DFT results

r2SCAN+rVV10 gives Li and V co-doped wurtzite AlN (12.5% and 12.5% of cation sites, respectively) (zero stress, single Al36Li6V6N48 SQS, homogeneous polarization switching via the nonpolar h-BN-like phase) (remark: an electronic state is unsure) a volume per cation site (TS) of 19.82 Å³ and a c/a ratio at the transition state of 1.302.
r2SCAN+rVV10 predicts that wurtzite Al0.75Sc0.25N with 8.33% Si on the cation sublattice and 8.33% C on the anion sublattice (no applied stress, one quasirandom Al32Sc12Si4C4N44 supercell, lowest-energy route found for polarity inversion of 48 f.u., path unconstrained) has a volume per cation site (TS) of 22.68 Å³, a c/a ratio at the transition state of 1.540 and a calculated band gap (at the transition state) of 2.52 eV.
r2SCAN+rVV10 gives vacancy-compensated Ba-doped Pca2₁ HfO2, Ba on 6.25% of cation sites and vacancies on 3.12% of O sites (+2% biaxial strain relative to the polar phase's (001) plane, lowest-energy orientation for this phase, one Hf30Ba2O62 SQS cell) a volume per cation site of 34.23 Å³ and a σ_∥ (mean in-plane stress, tensile positive) of 3.7 GPa.
r2SCAN+rVV10 predicts that gallium-doped rocksalt ZnO, dopant site fraction 12.5%, compensating cation-vacancy site fraction 6.25% (stress-free, Zn39Ga6O48 SQS supercell, one configuration) has a volume per cation site of 19.04 Å³.
r2SCAN+rVV10 gives rock salt ZnS with Cd on 50% of the cation sites (stress-free, one quasi-random Zn24Cd24S48 cell) a volume per cation site of 38.21 Å³.
r2SCAN+rVV10 gives Ge-doped wurtzite Zn0.67Mg0.33O with Ge on 4.17% of cation sites and charge-compensating vacancies on 4.17% of cation sites (stress-free, Zn28Mg16Ge2O48 SQS supercell, one configuration) a volume per cation site of 23.38 Å³, a lattice constant ratio (c/a) of 1.578 and an average internal parameter u of 0.3910.
r2SCAN+rVV10 gives vacancy-compensated Mg-doped Pca2₁ Hf0.25Zr0.75O2, Mg on 6.25% of cation sites and vacancies on 3.12% of O sites (no applied stress, one quasirandom Zr23Hf7Mg2O62 supercell, single-domain homogeneous reversal, Pbcm-mediated, O crossing from one side of the cation planes to the other) a volume per cation site (TS) of 33.02 Å³ and a calculated band gap (at the transition state) of 3.81 eV.
r2SCAN+rVV10 predicts that HfO2 + 6.25 at.% Y (cation basis), orthorhombic Pbca, antipolar, with 1.56% of O sites empty to balance the dopant charge (-3% biaxial strain relative to the polar phase's (111) plane, lowest-energy orientation for this phase, one Hf30Y2O63 SQS cell) has a volume per cation site of 32.19 Å³ and a σ_∥ (mean in-plane stress, tensile positive) of -13.0 GPa.
r2SCAN+rVV10 predicts that vacancy-compensated Gd-doped Pca2₁ HfO2, Gd on 6.25% of cation sites and vacancies on 1.56% of O sites ((001) film, +2% biaxial strain, Hf30Gd2O63 SQS cell, homogeneous polarization switching via the tetragonal phase) (remark: the tetragonal structure is distorted; 4f levels left out) has a volume per cation site (TS) of 34.73 Å³ and a calculated band gap (at the transition state) of 4.30 eV.
r2SCAN+rVV10 gives Pca2₁ HfO2 with La on 3.12% and V on 3.12% of the cation sites (stress-free, Hf30LaVO64 SQS supercell, one configuration) a volume per cation site of 33.52 Å³ and an average anion off-centering along the polar direction, relative to the fluorite sites of 0.265 angstrom.
r2SCAN+rVV10 predicts that polar orthorhombic (Pca21) ZrO2 with La on 6.25% of the cation sites and compensating vacancies on 1.56% of the O sites ((001) film at +2% biaxial strain, one quasi-random Zr30La2O63 cell, uniform polarization reversal with oxygen crossing the cation planes, through Pbcm) has a volume per cation site (TS) of 34.52 Å³ and a calculated band gap (at the transition state) of 3.52 eV.
r2SCAN+rVV10 predicts that polar orthorhombic ZrO2 (S.G. 29, Pca21), 1.56% O site vacancies, uncompensated ((001) film at 0% biaxial strain, Zr32O63 cell, lowest unconstrained path found for polarization reversal in 32 formula units) has a volume per cation site (TS) of 33.83 Å³ and a calculated band gap (at the transition state) of 1.78 eV.
r2SCAN+rVV10 predicts that vacancy-compensated Lu-doped Pca2₁ Hf0.5Zr0.5O2, Lu on 6.25% of cation sites and vacancies on 1.56% of O sites ((001) epitaxial film, -2% biaxial strain, alloy modeled by one Hf15Zr15Lu2O63 SQS, polarization reversal of 32 formula units along the lowest path found without constraints) has a volume per cation site (TS) of 32.99 Å³ and a calculated band gap (at the transition state) of 3.99 eV.
r2SCAN+rVV10 gives ZrO2:V,N (antipolar Pbca, V = 12.5% of cations, N = 6.25% of anions) (stress-free, Zr28V4O60N4 SQS supercell, one configuration) a volume per cation site of 32.94 Å³.
r2SCAN+rVV10 predicts that rock-salt GaN co-doped with 4.17 at.% Be and 4.17 at.% Ti (cation basis) (stress-free, Ga44Be2Ti2N48 SQS supercell, one configuration) has a volume per cation site of 18.65 Å³.
r2SCAN+rVV10 gives Hf0.5Zr0.5O2 + 12.5 at.% Ga (cation basis), orthorhombic Pbca, antipolar, with 3.12% of O sites empty to balance the dopant charge (+2% biaxial strain relative to the polar phase's (001) plane, lowest-energy orientation for this phase, one Hf14Zr14Ga4O62 SQS cell) a volume per cation site of 33.56 Å³ and a σ_∥ (mean in-plane stress, tensile positive) of 8.2 GPa.
r2SCAN+rVV10 gives Hf0.5Zr0.5O2 + 6.25 at.% Ba (cation basis), orthorhombic Pbca, antipolar, with 3.12% of O sites empty to balance the dopant charge (-2% biaxial strain relative to the polar phase's (001) plane, lowest-energy orientation for this phase, one Hf15Zr15Ba2O62 SQS cell) a volume per cation site of 33.91 Å³ and a σ_∥ (mean in-plane stress, tensile positive) of 0.0 GPa.
r2SCAN+rVV10 predicts that wurtzite ZnS doped with 4.17% Ca on the cation sites (zero stress, single Zn46Ca2S48 SQS, homogeneous polarization switching via the nonpolar h-BN-like phase) has a volume per cation site (TS) of 39.64 Å³, a c/a ratio at the transition state of 1.469 and a calculated band gap (at the transition state) of 1.94 eV.
r2SCAN+rVV10 predicts that tetragonal P42/nmc HfO2 co-doped with Al on 3.12% of cation sites and H on 1.56% of anion sites (stress-free, Hf31AlO63H SQS supercell, one configuration) (remark: the tetragonal cell is distorted, and is tetragonal only on average) has a volume per cation site of 33.16 Å³.
r2SCAN+rVV10 predicts that wurtzite GaN with Sr on 12.5% of the cation sites and Hf on 12.5% of the cation sites (stress-free, one quasi-random Ga36Sr6Hf6N48 cell, lowest unconstrained path found for polarization reversal in 48 formula units) has a volume per cation site (TS) of 25.73 Å³, a c/a ratio at the transition state of 1.590 and a calculated band gap (at the transition state) of 1.39 eV.
r2SCAN+rVV10 predicts that vacancy-compensated Ca-doped Pca2₁ HfO2, Ca on 6.25% of cation sites and vacancies on 3.12% of O sites ((111) thin film, in-plane biaxial strain -2%, one Hf30Ca2O62 quasirandom supercell, homogeneous ferroelectric switching along the polar/spacer layer-exchange path) has a volume per cation site (TS) of 32.97 Å³ and a calculated band gap (at the transition state) of 4.17 eV.
r2SCAN+rVV10 predicts that vacancy-compensated Si-doped zinc-blende ZnO (Si on 4.17% and vacancies on 4.17% of cation sites) (stress-free, Zn44Si2O48 SQS supercell, one configuration) has a volume per cation site of 23.14 Å³.
r2SCAN+rVV10 gives As-doped layered hexagonal AlN, held flat, with As on 4.17% of anion sites (Al48N46As2 periodic cell, no epitaxial constraint, relaxed lattice) a volume per cation site of 20.18 Å³ and a lattice constant ratio (c/a) of 1.226.
r2SCAN+rVV10 gives non-polar orthorhombic (Pbcn) Hf0.5Zr0.5O2 with S on 6.25% of the anion sites (stress-free, one quasi-random Hf16Zr16O60S4 cell) a volume per cation site of 37.60 Å³.